{"formula": "orthorhombic BaIrGa3", "sg": "Imma, No. 74", "xc": "r2SCAN meta-GGA", "net moment [μB per atom]": 0.00}
{"formula": "AuGaSn", "sg": "P4/nmm", "xc": "r2SCAN meta-GGA", "net moment [μB per atom]": 0.00}